Calculated properties

PdBi [P63/mmc]
functional: DFT-PBEsol
DOS near E$_{F}$ (about ±0.4 eV): 0.513 states/eV per atom

SrCuP [P6$_{3}$/mmc, No. 194], Te incorporated on the P sublattice, 1 in 8
functional: DFT (LDA)
remark: doubtful
DOS near E$_{F}$ (about ±0.4 eV): 0.233 states/eV per atom

1T-NbSe2 [P-3m1], Bi substituting for Nb, 25% Bi
functional: LDA (VWN)
DOS near E$_{F}$ (about ±0.4 eV): 0.428 states/eV per atom

Cu3Sn [P63/mmc], Pb substituting for Sn, 16.7% Pb
functional: DFT-PBEsol
DOS near E$_{F}$ (about ±0.4 eV): 0.262 states/eV per atom

MoSi7C8 [R3m], N substituting for C (site 5 of 8), 12.5% N
functional: GFN1-xTB (tight binding)
DOS near E$_{F}$ (about ±0.4 eV): 0.222 states/eV per atom

Ti$_{2}$AlN [P6$_{3}$/mmc, No. 194], neutral Ti vacancy defect, 32-atom cell
functional: DFT-PBEsol
DOS near E$_{F}$ (about ±0.4 eV): 0.445 states/eV per atom

Ti$_{2}$CSn MAX phase, under +1.6% of biaxial strain in the (0001) plane (on the ordered crystal's own axes)
functional: revPBE
DOS near E$_{F}$ (about ±0.4 eV): 0.480 states/eV per atom

ScHfCN [R3m]
functional: DFT-PBEsol
remark: doubtful: the average over energy may be far from the value at the Fermi level itself, and can even change the other way
DOS near E$_{F}$ (about ±0.4 eV): 0.118 states/eV per atom

HfSeTe [P3m1, No. 156]
functional: DFT (LDA)
DOS near E$_{F}$ (about ±0.4 eV): 0.213 states/eV per atom

SnGeSi4 [Cm]
functional: DFT (LDA)
DOS near E$_{F}$ (about ±0.4 eV): 0.044 states/eV per atom

MgY2 [R32], La substituting for Y (next to 4 Mg and 8 Y), 1 in 16
functional: rev-vdW-DF2
DOS near E$_{F}$ (about ±0.4 eV): 1.232 states/eV per atom

V$_{2}$CoNiSi$_{2}$ [P$\bar{4}$m2, No. 115], neutral interstitial Co, 24-atom cell
functional: DFT (LDA)
remark: doubtful
DOS near E$_{F}$ (about ±0.4 eV): 0.892 states/eV per atom
electron spin polarization in an energy window around E$_{F}$: 4.99 %
net magnetic moment of the simulation cell (spin only): 1.675 μ_B

MoPt$_{2}$Si$_{3}$ [Pmc2$_{1}$, No. 26], Pd incorporated on the Pt sublattice (5-fold site), 12.5% Pd
functional: vdW-DF
DOS near E$_{F}$ (about ±0.4 eV): 0.223 states/eV per atom

WGeSi [I4mm, No. 107], Zn incorporated on the Ge sublattice, 1 in 9
functional: AM05
DOS near E$_{F}$ (about ±0.4 eV): 0.252 states/eV per atom

C15 ScAl2 [Fd-3m], neutral Al-on-Sc antisite, 24-atom cell
functional: revTPSS
DOS near E$_{F}$ (about ±0.4 eV): 0.510 states/eV per atom

BaCu$_{2}$As$_{2}$ [I4/mmm, No. 139], Sn incorporated on the As sublattice, 1 in 10
functional: DFT-PBEsol
DOS near E$_{F}$ (about ±0.4 eV): 0.403 states/eV per atom